DFT results

| Formula | Symmetry | System | Theory | Remark | Result |
|---|---|---|---|---|---|
| MnRhCoGe | F-43m | Ga incorporated on the Co sublattice, doped with 12.5% gallium | PBEsol+DMFT | - | largest long-lived d-shell local moment in the paramagnetic state 3.671 Bohr magnetons; largest instantaneous d-shell magnetic moment 3.807 Bohr magnetons |
| GaSe | - | Cl incorporated on the Se sublattice in a sheet, substitution level 1/18 | HSE06 hybrid DFT | doubtful: the k-mesh, or the interpolation on it, may be too coarse | workfunction 3.92 eV |
| Pd6CuAl2 | Fmmm | (001) face, 6.1 Å slab | r2SCAN meta-GGA | - | ⟨dNN⟩ 2.530 Å; geometric slab thickness excluding atomic radii 4.051 Å; minimum atomic pair distance r_min 2.528 Å |
| Ba3Mg4Au4 | Immm | - | DFT-LDA | - | density of states N(E) averaged over approximately EF ± 0.4 eV 0.540 states/eV per atom |
| TiCr2 | Fd-3m | Rh substituting for Ti, 1 in 8 | WC | - | density of states N(E) averaged over approximately EF ± 0.4 eV 0.901 states/eV per atom |
| Hf7NbRh2Zn2 | I4/mmm | far pair | r2SCAN+rVV10 | - | density of states N(E) averaged over approximately EF ± 0.4 eV 0.596 states/eV per atom |
| Co2Cu5Al | Pmm2 | - | r2SCAN meta-GGA | - | net magnetization 0.39 μB/atom |
| zinc-blende ZnPo | - | (110) face, 20.0 Å slab | mBEEF | - | E_vac − E_CBM 4.53 eV |
| Au2In6Sn | P-3m1 | (10-10) face, 16.1 Å slab | HSE06 hybrid DFT | doubtful | density of states N(E) averaged over approximately EF ± 0.2 eV 0.289 states/eV per atom |
| Mg3Y2LuIr2Au | Amm2 | - | r2SCAN-L | - | density of states N(E) averaged over approximately EF ± 0.4 eV 0.600 states/eV per atom |
| Fr2AsCl5 | I4mm | Te incorporated on the Cl sublattice (site 2 of 2), substitution level 1/20 | DFT (PBEsol) | - | energy of substitution 2.98 eV |
| SnGe11Si2 | Cm | neutral native Si interstitial, 42-site supercell, all Δμ = 0 relative to the elemental phases | SevenNet-0 (machine-learned potential) | - | ΔEf 1.52 eV |
| V3SiC | Pnma | neutral C vacancy, 40-atom cell | DFT (PBEsol) | - | density of states N(E) averaged over approximately EF ± 0.4 eV 0.653 states/eV per atom |
| Y3MnAl3Ge2 | P-62m | - | MACE-MPA-0 (machine-learned potential) | - | C44 69.37 GPa; highest zone-center phonon frequency of the computed cell 269.8 cm^-1; ν (Hill average) 0.217; longitudinal sound velocity vl (polycrystalline) 5.277 km/s; shear sound speed (polycrystalline) 3.171 km/s; elastic-constant Debye temperature TD 385.2 K |
| ordered Hg0.6Zn0.4Te | Imm2 | (010) face, 11.2 Å slab | HSE06 hybrid DFT | - | VBM depth below vacuum 5.43 eV |
| ZrCoGe | Pnma | (100) face, 13.0 Å slab | DFT (PBEsol) | - | density of states N(E) averaged over approximately EF ± 0.2 eV 0.768 states/eV per atom |